Calculated properties

Crystal  Symmetry  System  Theory  Formation energy [eV per atom]
VZn3  Pm-3m  non-spin-polarized  DFT-r2SCAN  -0.08
BaCu2S2  Pnma  -  DFT-PBE  -0.96
CuAs2P2Br  P-1  -  DFT-r2SCAN  -0.18
KPt5Si3  Cmcm  -  DFT-r2SCAN  -0.66
Ni3InC  Pm-3m  no spin  DFT-r2SCAN  -0.05
Na2Ni3O6  C2/m  -  DFT-r2SCAN  -1.32
CoTaTe2  P21/c  -  r2SCAN+rVV10  -0.30
CsTl4  I4/mmm  -  DFT-r2SCAN  -0.12
LiSiO(OH)3  P1  -  r2SCAN+rVV10  -1.91
Cu3Ru4O12  Im-3  non-spin-polarized  DFT-r2SCAN  -0.99
Ta4OsSiB2  I4/mcm  -  DFT-PBE  -0.63
Be11C4N2  Amm2  -  r2SCAN+rVV10  -0.52